First-principles data

Calculations on AuGa9 [#155] with r2SCAN, for the best-conducting or the mean polarisation yield an energy of the first plasmon for the polarisation of highest conductivity or averaged over polarisations of 13.91 eV.
With r2SCAN, for the best-conducting or the mean polarisation, we obtain for Ca2PtGe3 [#191] an energy of the first plasmon for the polarisation of highest conductivity or averaged over polarisations of 1.33 eV.
Calculations on InWO3 [#221] (wavelength: 633, thickness: 200) with PBEsol, for the best-conducting or the mean polarisation (remark: above a zero of ε1 at 1.56 eV that is too damped to count) yield an energy of the first plasmon for the polarisation of highest conductivity or averaged over polarisations of 12.18 eV.
Calculations on ZrVSb [I4/mmm] with r2SCAN, for the best-conducting or the mean polarisation yield an energy of the first plasmon for the polarisation of highest conductivity or averaged over polarisations of 18.46 eV.
Calculations on Zr4P3Te2 [R-3m] (wavelength: 633, thickness: 10) with r2SCAN+rVV10, for the best-conducting or the mean polarisation yield an energy of the first plasmon for the polarisation of highest conductivity or averaged over polarisations of 18.66 eV.
With r2SCAN, for the best-conducting or the mean polarisation, we obtain for Zr4C2S3 [R3m] an energy of the first plasmon for the polarisation of highest conductivity or averaged over polarisations of 0.72 eV.
With r2SCAN, for the best-conducting or the mean polarisation, we obtain for antiperovskite SrPt3P (remark: above a zero of ε1 at 0.59 eV that is too damped to count) an energy of the first plasmon for the polarisation of highest conductivity or averaged over polarisations of 13.89 eV.
Calculations on ThIrGa [#189] with r2SCAN, for the best-conducting or the mean polarisation yield an energy of the first plasmon for the polarisation of highest conductivity or averaged over polarisations of 15.22 eV.
Calculations on Y5Se7 [C2/m] with r2SCAN, for the best-conducting or the mean polarisation yield an energy of the first plasmon for the polarisation of highest conductivity or averaged over polarisations of 1.08 eV.
Calculations on NbS3 [P21/m] with r2SCAN, for the best-conducting or the mean polarisation yield an energy of the first plasmon for the polarisation of highest conductivity or averaged over polarisations of 8.74 eV.
Calculations on Ca2N [#164] (wavelength: 633, thickness: 200) with PBEsol, for the best-conducting or the mean polarisation yield an energy of the first plasmon for the polarisation of highest conductivity or averaged over polarisations of 1.33 eV and a photon energy at which the imaginary part of the interband dielectric function reaches 1 (highest-conductivity polarization or polarization average) of 1.70 eV.
With r2SCAN, for the best-conducting or the mean polarisation, we obtain for Ca2Pd4As3 [#119] an energy of the first plasmon for the polarisation of highest conductivity or averaged over polarisations of 14.08 eV.
With r2SCAN, for the best-conducting or the mean polarisation, we obtain for PdGa [#221] an energy of the first plasmon for the polarisation of highest conductivity or averaged over polarisations of 13.32 eV.
With r2SCAN+rVV10, for the best-conducting or the mean polarisation, we obtain for Y3Os8B6 [#69] (remark: above a zero of ε1 at 1.60 eV that is too damped to count) an energy of the first plasmon for the polarisation of highest conductivity or averaged over polarisations of 21.78 eV.
Calculations on Sr2CuZnSi2 [#187] (wavelength: 633, thickness: 10) with r2SCAN, for the best-conducting or the mean polarisation yield an energy of the first plasmon for the polarisation of highest conductivity or averaged over polarisations of 2.91 eV.
With r2SCAN+rVV10, for the best-conducting or the mean polarisation, we obtain for beta-ZrSi [#63] an energy of the first plasmon for the polarisation of highest conductivity or averaged over polarisations of 18.28 eV.
With r2SCAN, for the best-conducting or the mean polarisation, we obtain for KNi2Te2 [#139] (remark: above a zero of ε1 at 0.86 eV that is too damped to count) an energy of the first plasmon for the polarisation of highest conductivity or averaged over polarisations of 14.34 eV.
Calculations on Zr4C2NH [#166] with r2SCAN+rVV10, for the best-conducting or the mean polarisation yield an energy of the first plasmon for the polarisation of highest conductivity or averaged over polarisations of 16.21 eV.
Calculations on PtCdIn [#216] with r2SCAN, for the best-conducting or the mean polarisation (remark: above a zero of ε1 at 6.93 eV that is too damped to count) yield an energy of the first plasmon for the polarisation of highest conductivity or averaged over polarisations of 8.73 eV.
Calculations on Mg2AuAl3 [#63] with r2SCAN, for the best-conducting or the mean polarisation yield an energy of the first plasmon for the polarisation of highest conductivity or averaged over polarisations of 14.25 eV.
With r2SCAN, for the best-conducting or the mean polarisation, we obtain for CaMgPd [#62] an energy of the first plasmon for the polarisation of highest conductivity or averaged over polarisations of 7.30 eV.
Calculations on CaDyS2 [#227] with r2SCAN, for the best-conducting or the mean polarisation yield an energy of the first plasmon for the polarisation of highest conductivity or averaged over polarisations of 2.21 eV.
With r2SCAN+rVV10, for the best-conducting or the mean polarisation, we obtain for BaPtSb [#187] (remark: above a zero of ε1 at 0.96 eV that is too damped to count) an energy of the first plasmon for the polarisation of highest conductivity or averaged over polarisations of 2.95 eV.
With r2SCAN, for the best-conducting or the mean polarisation, we obtain for Ni4Zn3Ge [#229] (remark: above a zero of ε1 at 2.83 eV that is too damped to count) an energy of the first plasmon for the polarisation of highest conductivity or averaged over polarisations of 16.21 eV.